Computed values

Q: What does MACE-MPA-0 (machine-learned potential) give for Mn3Ir (space group Pm-3n) (remark: not the ground state)?
A: The v<sub>L</sub> (polycrystal) is 5.050 km s⁻¹, the polycrystalline transverse sound velocity is 2.748 km s⁻¹ and the Debye temperature derived from elastic moduli is 394.3 K.

Task: estimate the DFT (PBEsol) result for Cd<sub>6</sub>TeS<sub>5</sub> (space group P31m).
Answer: elastic stiffness constant C<sub>13</sub> 42.02 GPa, elastic stiffness constant C<sub>33</sub> 90.70 GPa, elastic stiffness constant C<sub>44</sub> 14.30 GPa, VRH Poisson's ratio 0.369, v<sub>L</sub> (polycrystal) 3.946 km s⁻¹ and polycrystalline transverse sound velocity 1.798 km s⁻¹

Task: estimate the PET-OMat-S (machine-learned potential) result for Bi<sub>4</sub>In<sub>2</sub>CuAu (space group P3m1) (-1% biaxial strain in the (0001) plane).
Answer: strain energy per atom 0.786 meV per atom and mean in-plane stress σ<sub>∥</sub> (positive = tensile) -0.427 GPa

Q: What does HSE06 hybrid DFT give for Ru<sub>3</sub>TaO<sub>8</sub> (space group R-3) (remark: doubtful: it includes the strain energy of another functional's geometry)?
A: The formation energy from the elements is -1.31 eV per atom.

Q: What does HISS+SOC give for W<sub>3</sub>Si<sub>2</sub> (space group P4/mbm) (-1% biaxial strain in the (001) plane)?
A: The strain energy per atom is 3.281 meV per atom and the mean in-plane stress σ<sub>∥</sub> (positive = tensile) is -3.831 GPa.

Q: What does DFT-LDA give for Cu<sub>2</sub>MgSiS<sub>4</sub> (space group Pmn2<sub>1</sub>) (-0.75% biaxial strain in the (100) plane)?
A: The hole effective mass (harmonic mean over directions) is 0.805 m0.

Q: What does r2SCAN meta-GGA give for AuLiSr2P2 (space group Pmm2)?
A: The formation energy from the elements is -1.04 eV per atom.

Q: What does DFT (PBEsol) give for Pb<sub>3</sub>Ge<sub>2</sub>O<sub>7</sub> (space group R-3c)?
A: The hole effective mass (harmonic mean over directions) is 1.475 m0, the polycrystalline shear modulus in the Voigt-Reuss-Hill approximation is 10.64 GPa, the Young's modulus (Voigt–Reuss–Hill average) is 27.67 GPa, the elastic stiffness constant C<sub>11</sub> is 23.97 GPa and the elastic stiffness constant C<sub>12</sub> is 9.76 GPa.

Task: estimate the DFT (PBEsol) result for CsGeTaS<sub>5</sub> (space group P-1) (at 1 GPa).
Answer: calculated energy gap 0.64 eV
Measurements on CsGeTaS5 (triclinic) at ambient pressure find a band gap of 1.99 eV.

Task: estimate the r2SCAN+D3(BJ) result for LaBr<sub>3</sub> (space group R-3) (on the lattice of YBr3).
Answer: hole effective mass (harmonic mean over directions) 1.222 m0, polycrystalline shear modulus in the Voigt-Reuss-Hill approximation 4.64 GPa, Young's modulus (Voigt–Reuss–Hill average) 12.76 GPa, elastic stiffness constant C<sub>11</sub> 28.07 GPa and elastic stiffness constant C<sub>12</sub> 20.34 GPa

Task: estimate the HSE06+D3(BJ) result for Nb<sub>2</sub>VTiS<sub>8</sub> (space group P-3m1).
Answer: density of states within about 0.4 eV of the Fermi energy 0.339 states/eV per atom, spin polarization around the Fermi energy 21.18 % and largest single-site spin moment (m<sub>max</sub>) 1.162 μ_B

Task: estimate the r2SCAN meta-GGA result for AlCuCo<sub>2</sub> (space group P4/mmm) (remark: doubtful: it relaxed to a cell whose proportions differ from the given one's by over 8%).
Answer: net magnetization 0.76 μB per atom